Computed values

r2SCAN predicts that a Ga atom (bonded to 4 O; 3.78 Å from the defect) at an O vacancy holding two H (charge +2; as one H on metal and a hydroxyl; the missing O was bonded to 2 In and 1 Zn; nearest metals In at 2.1 Å, In at 2.1 Å, Zn at 2.6 Å, Zn at 3.6 Å and Zn at 3.6 Å) in InGaZnO4 (amorphous, low density, 5.53 g/cm³) (remark: such values missed their lab check; a learned potential made the glass) has a NQCC C_Q for Ga-71 of 20.0 MHz and an EFG asymmetry parameter η of 0.47.